DFT results

A neutral scandium antisite on the tin site (ScSn) (7-fold site) in Sc2Ir3Sn2 [R3m, #160] (28-atom cell) was studied in DFT (r2SCAN), where its near-Fermi-level density of states (DOS, window half-width ≈ 0.4 eV) equals 0.418 states/eV per atom. Zr substituting for Sc in Sc2NO [R-3m] (1 in 26) was studied in DFT (PBEsol), where its near-Fermi-level density of states (DOS, window half-width ≈ 0.4 eV) equals 0.259 states/eV per atom. NbV3O8 [Pm] was studied in DFT (r2SCAN), where its near-Fermi-level density of states (DOS, window half-width ≈ 0.4 eV) equals 0.354 states/eV per atom, its near-EF spin polarization equals 99.89 % and its maximum local spin moment equals 1.236 μ_B. In4Ga3AlSe8 [P-42m] was studied in hybrid DFT (HSE06), where its near-Fermi-level density of states (DOS, window half-width ≈ 0.4 eV) equals 0.100 states/eV per atom. Ti8TaWCo6 [I4/mmm, #139] was studied in DFT (r2SCAN), where its near-Fermi-level density of states (DOS, window half-width ≈ 0.4 eV) equals 1.047 states/eV per atom and its formation energy referenced to the P4/mmm phases of Ti4WCo3 and Ti4TaCo3 equals 8.902 meV atom⁻¹. V12Al3Sn [Fm-3, #202] was studied in OFR2, where its near-Fermi-level density of states (DOS, window half-width ≈ 0.4 eV) equals 1.372 states/eV per atom. Within DFT (PBEsol), S substituting for B (3-fold site) in Ta3B4 [Immm] (1 in 20) is found to have a near-Fermi-level density of states (DOS, window half-width ≈ 0.4 eV) of 0.303 states/eV per atom. A neutral missing silver atom (VAg) (site 3 of 4) in Ag7Al [P4/mmm, #123] (32-atom cell) was studied in hybrid DFT (HSE06) (remark: doubtful), where its near-Fermi-level density of states (DOS, window half-width ≈ 0.4 eV) equals 0.266 states/eV per atom.